Simulation summary

1. diffusion of the pair of substitutional Zn and a vacancy on Ru sites along the Σ3 (112)[1-10] symmetric tilt grain boundary in CsCl-type RuAl: RPBE (remark: not checked against measurements) segregation energy from the same defect in bulk RuAl (negative if bound) -0.65 eV